compound, symmetry, theory, result, expt.
BaPtH₄, "Immm, no. 71", r2SCAN shifted to the HSE06 gap, refractive index at long wavelengths 2.15; electronic permittivity 4.61; refractive index at 589 nm 2.25; birefringence at long wavelengths 0.091; birefringence at 589 nm 0.149; Abbe number 13, -
hexagonal elpasolite Cs₂NaAlF₆, -, r2SCAN shifted to the HSE06 gap, refractive index at long wavelengths 1.47; electronic permittivity 2.17; refractive index at 589 nm 1.48; birefringence at long wavelengths 0.003; birefringence at 589 nm 0.003; Abbe number 100, -
Ca₂BiTaO₆, "P2₁/m, no. 11", r2SCAN shifted to the HSE06 gap+SOC, refractive index at long wavelengths 2.26; electronic permittivity 5.11; refractive index at 589 nm 2.41; birefringence at long wavelengths 0.085; birefringence at 589 nm 0.104; onset of direct absorption at 1 per μm 2.43 eV, -
ordered LiI₀.₅Br₀.₅, "P3m1, no. 156", r2SCAN+rVV10 shifted to the HSE06 gap, refractive index at long wavelengths 1.75; electronic permittivity 3.07; refractive index at 589 nm 1.79; birefringence at long wavelengths 0.007; birefringence at 589 nm 0.008; Abbe number 32, -
LiTl₃Ce₂S₆, "C2/m, no. 12", r2SCAN+rVV10 shifted to the HSE06 gap, refractive index at long wavelengths 2.81; electronic permittivity 7.87; refractive index at 589 nm 3.42; birefringence at long wavelengths 0.059; birefringence at 589 nm 0.043; onset of direct absorption at 1 per μm 1.86 eV, -
Sr₆PN₂I₃, "C2/m, no. 12", r2SCAN+rVV10 shifted to the HSE06 gap, refractive index at long wavelengths 2.26; electronic permittivity 5.09; refractive index at 589 nm 2.42; birefringence at long wavelengths 0.032; birefringence at 589 nm 0.025; onset of direct absorption at 1 per μm 2.74 eV, -
monoclinic FeC₂O₄·2H₂O, -, r2SCAN+U+rVV10 shifted to the HSE06 gap, refractive index at long wavelengths 1.64; electronic permittivity 2.70; refractive index at 589 nm 1.67; birefringence at long wavelengths 0.281; birefringence at 589 nm 0.302; Abbe number 39, -
Bi₂GeO₅, "Pnma, no. 62", r2SCAN shifted to the HSE06 gap, refractive index at long wavelengths 2.16; electronic permittivity 4.66; refractive index at 589 nm 2.23; birefringence at long wavelengths 0.086; birefringence at 589 nm 0.098; Abbe number 24, -
KSc₂InS₄, "P6̄m2, no. 187", r2SCAN shifted to the HSE06 gap, refractive index at long wavelengths 2.62; electronic permittivity 6.86; refractive index at 589 nm 2.89; birefringence at long wavelengths 0.011; birefringence at 589 nm 0.033; onset of direct absorption at 1 per μm 2.89 eV, -
Cs₂KTlF₆, "Fm3̄m, no. 225", r2SCAN shifted to the HSE06 gap, refractive index at long wavelengths 1.52; electronic permittivity 2.30; refractive index at 589 nm 1.53; Abbe number 63; onset of direct absorption at 1 per μm 6.33 eV; calculated onset above band gap 0.48 eV, -
Na₂BaPtH₈, "P3̄m1, no. 164", r2SCAN shifted to the HSE06 gap, refractive index at long wavelengths 1.86; electronic permittivity 3.47; refractive index at 589 nm 1.93; birefringence at long wavelengths 0.019; birefringence at 589 nm 0.011; onset of direct absorption at 1 per μm 3.24 eV, -
CsLi₂P, "Pmmn, no. 59", r2SCAN+rVV10 shifted to the HSE06 gap, refractive index at long wavelengths 2.35; electronic permittivity 5.53; refractive index at 589 nm 2.71; birefringence at long wavelengths 0.167; birefringence at 589 nm 0.313; onset of direct absorption at 1 per μm 2.22 eV, -
C₁₁H₁₁BrS₃Si, "P1̄, no. 2", r2SCAN+rVV10 shifted to the HSE06 gap, refractive index at long wavelengths 1.87; electronic permittivity 3.49; refractive index at 589 nm 1.92; birefringence at long wavelengths 0.408; birefringence at 589 nm 0.467; Abbe number 21, -
C30H18N6O4S12, P-1, r2SCAN+rVV10 shifted to the HSE06 gap, refractive index at long wavelengths 2.05; electronic permittivity 4.22; refractive index at 589 nm 2.51; birefringence at long wavelengths 0.582; birefringence at 589 nm 1.326; onset of direct absorption at 1 per μm 2.10 eV, -
LiAgHgI₄, "I4̄, no. 82", r2SCAN+rVV10 shifted to the HSE06 gap, refractive index at long wavelengths 2.16; electronic permittivity 4.65; refractive index at 589 nm 2.31; birefringence at long wavelengths 0.009; birefringence at 589 nm 0.017; onset of direct absorption at 1 per μm 2.66 eV, -
CsBiSeS, "R3m, no. 160", r2SCAN shifted to the HSE06 gap+SOC, refractive index at long wavelengths 2.97; electronic permittivity 8.81; refractive index at 589 nm 3.78; birefringence at long wavelengths 0.260; birefringence at 589 nm 0.734; onset of direct absorption at 1 per μm 1.70 eV, -
Ca3PuN4, P2/c, r2SCAN shifted to the HSE06 gap, refractive index at long wavelengths 2.71; electronic permittivity 7.33; refractive index at 589 nm 2.84; birefringence at long wavelengths 0.317; birefringence at 589 nm 1.289; onset of direct absorption at 1 per μm 1.79 eV, -
K3MnCrO8, R3m, r2SCAN shifted to the HSE06 gap, refractive index at long wavelengths 2.01; electronic permittivity 4.04; refractive index at 589 nm 2.30; birefringence at long wavelengths 0.096; birefringence at 589 nm 0.491; onset of direct absorption at 1 per μm 2.18 eV, -
RaBe₂N₂, "I4/mcm, no. 140", r2SCAN shifted to the HSE06 gap, refractive index at long wavelengths 2.23; electronic permittivity 4.98; refractive index at 589 nm 2.37; birefringence at long wavelengths 0.116; birefringence at 589 nm 0.129; onset of direct absorption at 1 per μm 2.39 eV, -
NaGaBr₄, "Pnma, no. 62", r2SCAN+rVV10 shifted to the HSE06 gap, refractive index at long wavelengths 1.78; electronic permittivity 3.18; refractive index at 589 nm 1.82; birefringence at long wavelengths 0.015; birefringence at 589 nm 0.015; Abbe number 31, -
C₇H₆BrNO, "P2₁2₁2₁, no. 19", r2SCAN+rVV10 shifted to the HSE06 gap, refractive index at long wavelengths 1.88; electronic permittivity 3.53; refractive index at 589 nm 1.95; birefringence at long wavelengths 0.233; birefringence at 589 nm 0.297; Abbe number 14, -
Mn₃O₄, "I4₁/a, no. 88", r2SCAN+U shifted to the HSE06 gap, refractive index at long wavelengths 2.19; electronic permittivity 4.81; refractive index at 589 nm 2.31; birefringence at long wavelengths 0.184; birefringence at 589 nm 0.226; Abbe number 11, "Mn3O4 (hausmannite, I41/amd): size of the birefringence = 0.31 (at 589 nm); Mn3O4 (tetragonal, I41/amd): refractive index = 2.46 (293 K)"
K₂Li₂TiS₄, "P4₂/mcm, no. 132", r2SCAN shifted to the HSE06 gap, refractive index at long wavelengths 2.00; electronic permittivity 4.02; refractive index at 589 nm 2.10; birefringence at long wavelengths 0.004; birefringence at 589 nm 0.004; Abbe number 14, -
Tl3Sm2HoTe6, C2/m, r2SCAN+rVV10 shifted to the HSE06 gap, refractive index at long wavelengths 3.02; electronic permittivity 9.11; refractive index at 589 nm 3.56; birefringence at long wavelengths 0.048; birefringence at 589 nm 0.041; onset of direct absorption at 1 per μm 2.24 eV, -
ZnNiAs2O7, P21/c, r2SCAN+U shifted to the HSE06 gap, refractive index at long wavelengths 1.82; electronic permittivity 3.32; refractive index at 589 nm 1.85; birefringence at long wavelengths 0.058; birefringence at 589 nm 0.061; Abbe number 40, -
CoGeTeO6, P-31c, r2SCAN+U shifted to the HSE06 gap, refractive index at long wavelengths 1.96; electronic permittivity 3.85; refractive index at 589 nm 2.00; birefringence at long wavelengths 0.074; birefringence at 589 nm 0.074; Abbe number 35, -
Mg₂NiO₄, "Imma, no. 74", r2SCAN+U shifted to the HSE06 gap, refractive index at long wavelengths 2.27; electronic permittivity 5.17; refractive index at 589 nm 2.49; birefringence at long wavelengths 0.235; birefringence at 589 nm 0.312; onset of direct absorption at 1 per μm 2.56 eV, -
BaP₄Te₂, "Pnma, no. 62", r2SCAN+rVV10 shifted to the HSE06 gap, refractive index at long wavelengths 3.15; electronic permittivity 9.91; refractive index at 589 nm 4.11; birefringence at long wavelengths 0.485; birefringence at 589 nm 1.136; onset of direct absorption at 1 per μm 1.97 eV, -
Ca₆Te₅, "C2/m, no. 12", r2SCAN+rVV10 shifted to the HSE06 gap, refractive index at long wavelengths 2.79; electronic permittivity 7.77; refractive index at 589 nm 2.05; birefringence at long wavelengths 0.027; birefringence at 589 nm 0.618; onset of direct absorption at 1 per μm 1.01 eV, -
GaTaF₆, "Fm3̄m, no. 225", r2SCAN shifted to the HSE06 gap, refractive index at long wavelengths 1.46; electronic permittivity 2.12; refractive index at 589 nm 1.48; Abbe number 36; onset of direct absorption at 1 per μm 5.43 eV; calculated onset above band gap 0.09 eV, -
MgAsS₃, "C2/m, no. 12", r2SCAN+rVV10 shifted to the HSE06 gap, refractive index at long wavelengths 2.41; electronic permittivity 5.82; refractive index at 589 nm 2.55; birefringence at long wavelengths 0.309; birefringence at 589 nm 0.352; Abbe number 14, -
Rb2KHTe, P4/mmm, r2SCAN+rVV10 shifted to the HSE06 gap, refractive index at long wavelengths 1.94; electronic permittivity 3.75; refractive index at 589 nm 2.04; birefringence at long wavelengths 0.023; birefringence at 589 nm 0.033; Abbe number 12, -